indium gallium phosphide InGa$_{5}$P$_{6}$ (space group Pmm2), neutral $\mathrm{P_{Ga}}$ center (site 3 of 3), relative to the pure elements, supercell of 24 atoms by HSE06 (remark: doubtful: it includes the strain energy of another functional's geometry) -> ΔE$_{f}$ 3.32 eV
Nb$_{6}$MnAl intermetallic (space group Pm$\bar{3}$), neutral $\mathrm{V_{Mn}}$ center, 32 atoms per supercell by rMS-RPBEl -> density of states within about 0.4 eV of the Fermi energy 0.878 states/eV per atom
SnTa$_{4}$C$_{2}$As (space group P$\bar{6}$m2), (11$\bar{2}$0) slab, 6.5 Å slab by r2SCAN (remark: doubtful) -> density of states within about 0.2 eV of the Fermi energy 0.373 states/eV per atom
CaAuBi intermetallic (space group R$\bar{3}$m), neutral $\mathrm{V_{Bi}}$ center, relative to the pure elements, supercell of 24 atoms by r2SCAN -> ΔE$_{f}$ 1.60 eV
TiSn3S4Te4 (space group Cm), I substituting for Te (site 1 of 3), 1 in 8 by r2SCAN -> cell length a 13.32 Å, unit cell dimension b 7.920 Å, lattice constant c 7.719 Å, average nearest-neighbor distance at the 3-coordinate dopant site 3.051 Å, relative variation of the volume per atom 0.893 %
mitrofanovite Pt$_{3}$Te$_{4}$, $\mathrm{Al_{Pt}}$ center (next to 3 Pt and 3 Te), sublattice concentration 1/12 by r2SCAN -> density of states within about 0.4 eV of the Fermi energy 0.354 states/eV per atom
Cs2I3BrF2 (space group I4mm) by HISS (remark: doubtful: it includes the strain energy of another functional's geometry) -> E$_{mix}$ (ref. CsI$_{2}$F and CsBr$_{2}$F, both P4/mmm) -26.42 meV atom⁻¹
yttrium palladium gallium germanide Y$_{3}$Pd$_{2}$Ga$_{3}$Ge (space group P$\bar{6}$2m) by SCAN+rVV10 -> calculated VBM–CBM gap 0.00 eV
barium indium tungsten oxide Ba$_{3}$In$_{2}$WO$_{9}$ (space group P$\bar{3}$m1), neutral $\mathrm{V_{Ba}}$ center (site 2 of 2), 45 atoms per supercell by B3LYP -> calculated widest gap in the density of states around E$_{F}$ 3.155 eV, calculated gap between the highest occupied and lowest unoccupied levels 1.003 eV, total spin moment per cell 2 μB, maximum site-projected spin moment 0.475 μB
V$_{2}$SrP$_{4}$O$_{14}$ (space group P$\bar{1}$) by PBEsol -> cell length a 4.813 Å, unit cell dimension b 7.117 Å, lattice constant c 7.831 Å
γ-TiAl (space group P4/mmm), Ru substituting for Ti, 12.5% Ru by HSE06 -> density of states within about 0.4 eV of the Fermi energy 0.527 states/eV per atom
gold gallium sulfide AuGaS$_{2}$ (space group R$\bar{3}$m), (11$\bar{2}$0) slab, 5.4 Å slab by r2SCAN (remark: doubtful: the cell's symmetry or starting geometry may have kept it from a lower structure) -> VBM depth below vacuum 6.08 eV
Mn$_{3}$Fe$_{3}$Ni$_{4}$ intermetallic (space group P4/mmm), (110) slab, 6.9 Å slab by PBEsol -> density of states within about 0.2 eV of the Fermi energy 1.260 states/eV per atom, spin polarisation in the vicinity of the Fermi level -22.62 %, maximum site-projected spin moment 3.854 μB
YPdCd intermetallic (space group P$\bar{6}$2m) by PBEsol -> cell volume per atom 20.9 Å^3/atom
calcium iridium platinum silicide CaIrPtSi$_{2}$ (space group P4/nmm), (100) slab, 6.1 Å slab by r2SCAN -> calculated VBM–CBM gap 0.00 eV
Ti$_{4}$Al$_{5}$ intermetallic (space group I4/mmm) by r2SCAN+rVV10 -> density of states within about 0.4 eV of the Fermi energy 0.726 states/eV per atom
niobium germanide Nb$_{8}$Ge (space group Fmmm), (100) slab, 9.2 Å slab by HSE06 -> density of states within about 0.2 eV of the Fermi energy 0.850 states/eV per atom
Y$_{3}$Ag$_{2}$Al intermetallic (space group P$\bar{3}$m1), (10$\bar{1}$0) slab, 4.4 Å slab by r2SCAN -> density of states within about 0.2 eV of the Fermi energy 1.086 states/eV per atom
V$_{4}$MoPt$_{5}$ intermetallic (space group P4/mmm) by HSE06 -> calculated VBM–CBM gap 0.00 eV
Au$_{4}$AgSn intermetallic (space group C2/m), (100) slab, 9.6 Å slab by r2SCAN (remark: doubtful) -> density of states within about 0.2 eV of the Fermi energy 0.283 states/eV per atom
ZrW$_{4}$Mo$_{5}$ intermetallic (space group P4/mmm), (101) slab, 12.4 Å slab by PBEsol -> surface energy 3.53 J m⁻²
Ta$_{2}$Mo$_{5}$ intermetallic (space group I4/mmm) by r2SCAN -> density of states within about 0.2 eV of the Fermi energy 0.478 states/eV per atom
lanthanum platinum germanide LaPtGe$_{2}$ (space group Cmcm), (001) slab, 11.0 Å slab by PBEsol -> electron work function 3.91 eV
indium gallium aluminum antimonide In$_{4}$GaAlSb$_{6}$ (space group P3m1) by r2SCAN -> formation energy from the elements -0.23 eV per atom
Pt5Se7STe2 (space group P-1), far pair by r2SCAN+D3(BJ) -> density of states within about 0.4 eV of the Fermi energy 0.236 states/eV per atom, pair interaction energy E$_{int}$ (negative values indicate attraction) -0.009 eV
CdSiAs$_{2}$ (space group P$\bar{4}$m2), $\mathrm{B_{Si}}$ center, sublattice concentration 1/8 by r2SCAN+D4 -> density of states within about 0.4 eV of the Fermi energy 0.233 states/eV per atom
Zr2TiN (space group Immm) by r2SCAN -> formation energy from the elements -1.05 eV per atom
Pb3CdSn2Se6 (space group P1) by vdW-DF-cx -> calculated widest gap in the density of states around E$_{F}$ 0.390 eV, calculated gap between the highest occupied and lowest unoccupied levels 0.390 eV
Ti$_{4}$Ag$_{7}$Au intermetallic (space group I4mm) by PET-OMat-S (machine-learned potential) -> shear modulus (VRH average) 29.24 GPa, Hill-averaged Young's modulus 79.63 GPa, Γ-point frequency of the computational cell's topmost phonon branch 291.4 cm⁻¹, isotropic Poisson ratio (VRH) 0.362, longitudinal wave velocity of the polycrystalline aggregate 3.872 km/s, transverse elastic wave velocity in the polycrystal 1.803 km/s
Pd$_{2}$Sn intermetallic (space group P$\bar{6}$2m) by PBEsol -> bulk modulus 156 GPa
TaAgPt$_{3}$ intermetallic (space group Cm) by r2SCAN -> density of states within about 0.4 eV of the Fermi energy 0.509 states/eV per atom, shear modulus (VRH average) 85.25 GPa, Hill-averaged Young's modulus 227.5 GPa, E$_{mix}$ (ref. TaAg$_{4}$ and TaPt$_{4}$, both I4/m) -108.4 meV atom⁻¹, isotropic Poisson ratio (VRH) 0.334, longitudinal wave velocity of the polycrystalline aggregate 4.328 km/s
hafnium titanium nitride Hf$_{5}$TiN$_{6}$ (space group R32), $\mathrm{Pb_{Hf}}$ center (site 1 of 2), sublattice concentration 1/20 by r2SCAN+rVV10 -> ΔE$_{sub}$ 7.29 eV